Computed values

Task: estimate the r²SCAN molecular dynamics result for the recoil ejection of H from the surface of α-cristobalite SiO2(101) with 4.9 OCH3 per nm² (outward normal impulse on an outermost hydrogen atom bound to 1 surface carbon atom, recoil energy 4.96 eV, one trajectory in a 1.63 nm² simulation cell at 0 K).
Answer: kinetic energy of the hydrogen atom's motion normal to the surface at 1.88 fs into the trajectory 3.16 eV, kinetic energy of the hydrogen atom's motion normal to the surface at 4.51 fs into the trajectory 1.24 eV, kinetic energy of the hydrogen atom's motion normal to the surface at 8.66 fs into the trajectory 0.54 eV, kinetic energy of the hydrogen atom's motion normal to the surface at 14.52 fs into the trajectory 0.30 eV and kinetic energy of the hydrogen atom's motion normal to the surface at 21.93 fs into the trajectory 0.20 eV

Q: What does r²SCAN molecular dynamics give for the recoil ejection of H from the surface of initially adsorbate-free Cu(111) slab with H added at an areal density of 6.1 nm⁻² (single trajectory, topmost H bonded to 3 Cu atoms of the slab and given 2.816 eV of kinetic energy along the outward normal, 0.66 nm² supercell, T = 0 K)?
A: The kinetic energy of the hydrogen atom's motion normal to the surface at 2.39 fs into the trajectory is 2.28 eV, the kinetic energy of the hydrogen atom's motion normal to the surface at 5.28 fs into the trajectory is 1.26 eV, the kinetic energy of the hydrogen atom's motion normal to the surface at 9.55 fs into the trajectory is 0.49 eV and the kinetic energy of the hydrogen atom's motion normal to the surface at 14.9 fs into the trajectory is 0.25 eV.